Simulation summary

According to B3LYP-D4/C-PCM, the second intermediate in the aqueous cleavage of the Si-H bond of SiF3-H by HF2⁻ with NH4⁺ (3 further explicit waters, etchant at 1 mol/L, its parts already together, associative path; at this point: adduct) has a Si–H distance to the leaving group of 1.487 Å, a silicon–oxygen distance in the new bond of 2.003 Å and an angle θ between the newly formed bond and the bond to the leaving group (LG) of 85 °.
According to B3LYP-D4/C-PCM, the second transition state in the aqueous oxidation of the Si-H bond of SiH(GeH3)(OH)-H (a cluster model of SiGe) by H2O2 (3 further explicit waters, etchant at 1 mol/L, multistep oxidation; at this point: H-O forms, Si-H breaks, O-O breaks and H transfer) has a Si–H distance to the leaving group of 1.603 Å and a magnitude of the imaginary vibrational frequency of 586 cm⁻¹.
According to ωB97X-D3(BJ), the gas-phase insertion SiH(N(CH3)2)3 + GeH2 → CH3N(CH3)Si(GeH3)(N(CH3)2)N(CH3)CH3 has a separation in the product of the silicon and hydrogen atoms whose bond was cleaved of 3.27 Å, a MBO(Si···H) for the cleaved bond in the product of 0.00, a Si-Ge distance in the product (new bond) of 2.38 Å, a MBO of the newly formed Si–Ge bond in the product of 0.99, a Ge-H distance in the product (new bond) of 1.54 Å and a MBO of the newly formed Ge–H bond in the product of 0.95.
According to ωB97X-D3(BJ), the gas-phase ligand exchange SiH2ClCH3 + AlH3 → SiH3Cl + AlH2(CH3) has a newly formed Si–H bond distance in product 1 of 1.48 Å, a Mayer bond order (MBO) of the newly formed Si–H bond in the first product of 0.95, a Hirshfeld atomic charge of silicon in product 1 of 0.34 e, a d(Al–C) of the new bond in the second product of 1.95 Å, a Mayer bond order (MBO) of the newly formed Al–C bond in the second product of 1.07 and a Hirshfeld atomic charge of Al in the second reaction product of 0.52 e.
At the ωB97X-D3(BJ) level, the reactant complex of the gas-phase ligand exchange SiH2I2 + Al(N(CH3)2)3 → SiHI2N(CH3)2 + AlH(N(CH3)2)2 (singlet spin state) shows a scissile Si–H bond distance of 1.47 Å, a Mayer bond index of the Si-H bond that the reaction cleaves of 0.93, a scissile Al–N bond distance of 1.94 Å, a Mayer bond index of the Al-N bond that the reaction cleaves of 0.67, a r_Si–N (bond formed during the reaction) of 1.96 Å and a Si-N Mayer bond order (bond formed by the reaction) of 0.66.
According to ωB97X-D3(BJ), the MoCl$_4$···SiHCl$_3$ precursor complex on the gas-phase oxidative-addition pathway to MoH(SiCl$_3$)Cl$_4$ (spin triplet) has a scissile Si–H bond distance of 1.46 Å, a Mayer bond index of the Si-H bond that the reaction cleaves of 0.94, a r_Mo–Si (bond formed during the reaction) of 3.78 Å, a Mo-Si Mayer bond order (bond formed by the reaction) of 0.00, a r_Mo–H (bond formed during the reaction) of 3.44 Å and a Mo-H Mayer bond order (bond formed by the reaction) of 0.00.
At the B3LYP-D4/C-PCM level, the intermediate in the aqueous oxidation of the Si-H bond of SiH2(NH2)-H (a cluster model of hydrogen-rich nitride or polysilazane) by peracetic acid (3 further explicit waters, etchant at 1 mol/L, multistep oxidation; at this point: adduct) shows a Si–H distance to the leaving group of 1.481 Å, a silicon–oxygen distance in the new bond of 1.839 Å and an angle θ between the newly formed bond and the bond to the leaving group (LG) of 95 °.